First-principles data

At the r2SCAN level, Sc2FeRh in Fm-3m, #225 shows a mass per unit volume of 6.19 g/cm³, a formation energy ΔE_cp relative to the most competing phases of 150 meV/atom, an E_coh of 4.99 eV per atom and a N(E_F) of 0.32 per eV per atom.

According to r2SCAN+rVV10, NaW2O4F5 in P1, #1 has a mass per unit volume of 5.37 g/cm³, a formation energy ΔE_cp relative to the most competing phases of 80 meV/atom and an E_coh of 5.45 eV per atom.

According to r2SCAN+rVV10, BeSiSb2 in I-42d has a mass per unit volume of 4.79 g/cm³, a formation energy ΔE_cp relative to the most competing phases of 39 meV/atom and an E_coh of 3.53 eV per atom.

According to r2SCAN, PbSiC2 in P-4m2, #115 has a mass per unit volume of 7.79 g/cm³ and an E_coh of 4.94 eV per atom.

At the r2SCAN level, LaTh2Ru3 in Pmmn, #59 shows a mass per unit volume of 11.14 g/cm³ and a N(E_F) of 0.62 per eV per atom.

According to r2SCAN+rVV10, CsRb2Br2Cl in I4/mmm, #139 has a mass per unit volume of 3.40 g/cm³, a formation energy ΔE_cp relative to the most competing phases of 25 meV/atom and an E_coh of 3.20 eV per atom.

According to r2SCAN+rVV10, KCa2La5Eu4 in P-3m1, #164 has a mass per unit volume of 4.79 g/cm³, a formation energy ΔE_cp relative to the most competing phases of 36 meV/atom, an E_coh of 2.97 eV per atom and a N(E_F) of 1.09 per eV per atom.

According to optB86b-vdW, Ba2ZnAs2S6 in P21, #4 has a mass per unit volume of 3.80 g/cm³ and a formation energy ΔE_cp relative to the most competing phases of 51 meV/atom.

At the r2SCAN+rVV10 level, SrLaInS4 in P21, #4 shows a mass per unit volume of 4.24 g/cm³, a formation energy ΔE_cp relative to the most competing phases of 84 meV/atom and an E_coh of 4.85 eV per atom.

At the r2SCAN level, RbCa2Mo2ReO12 in C2/c shows a mass per unit volume of 3.25 g/cm³, a formation energy ΔE_cp relative to the most competing phases of 71 meV/atom and an E_coh of 5.66 eV per atom.

When Bi2Se3 (hexagonal, R-3m) is measured, the density is 7.5 g/cm³ (298 K). According to vdW-DF3-opt2, Bi2Se3 in P-31c, #163 has a mass per unit volume of 7.19 g/cm³ and a formation energy ΔE_cp relative to the most competing phases of 17 meV/atom.

According to r2SCAN+rVV10, CdZnSeS in Pca21 has a mass per unit volume of 5.07 g/cm³, a formation energy ΔE_cp relative to the most competing phases of 35 meV/atom and an E_coh of 3.01 eV per atom.